Crystal; Space group; Case; Method; Remark; ΔEf [eV]
orthorhombic PdRh₅Y₆; Cmmm; neutral rhodium vacancy (site 2 of 3), 36-atom simulation cell, with respect to the elemental phases; DFT-r2SCAN; -; 1.63
monoclinic Al₃Ga₄ScN₈; Cm; neutral gallium vacancy (site 4 of 4), 32-atom simulation cell, with respect to the elemental phases; DFT-HSE06; -; 7.88
monoclinic Pt₄SnS₁₀; C2/m; neutral sulfur vacancy (site 1 of 5), 30-atom simulation cell, with respect to the elemental phases; optB88-vdW; doubtful: it includes the strain energy of another functional's geometry; 2.10
InGa4AsSb4; Cm; neutral Cu interstitial, 30-atom cell, from the pure elements; DFT-PBEsol; doubtful; 1.25
Ti4NiAgAl6; Imm2; neutral O interstitial, 24-atom cell, from the pure elements; SCAN+rVV10; doubtful: it includes the strain energy of another functional's geometry; -2.99
tetragonal In₂CuPt₉; P4/mmm; neutral carbon interstitial defect, 24-atom simulation cell, with respect to the elemental phases; DFT (LDA); doubtful: it includes the strain energy of another functional's geometry; 0.84
tetragonal Rh₅NbSi; P4/mmm; neutral silicon vacancy, 28-atom simulation cell, with respect to the elemental phases; r2SCAN+D3(BJ)+SOC; -; 4.87
La5GaTe8; I-4; neutral Te vacancy (site 1 of 2), 28-atom cell, from the pure elements; MACE-MPA-0 (machine-learned potential); -; 2.34
trigonal Ni₄Pt₃Ge₄; P3m1; neutral nickel vacancy (next to 6 Ge, 3 Ni and 4 Pt), 33-atom simulation cell, with respect to the elemental phases; DFT-r2SCAN; -; 0.14
NaBa2Ta3O9; P-3m1; neutral Ta vacancy (site 1 of 2), 30-atom cell, from the pure elements; DFT-HSE06; doubtful: it includes the strain energy of another functional's geometry; 5.09
YNiCuZn; R3m; neutral Ni-on-Y antisite, 32-atom cell, from the pure elements; MACE-MPA-0 (machine-learned potential); -; 2.73
tetragonal CuTlF₃; I4/mcm; neutral fluorine vacancy (2-fold site), 30-atom simulation cell, with respect to the elemental phases; PET-MAD-S 1.6 (machine-learned potential); -; 3.24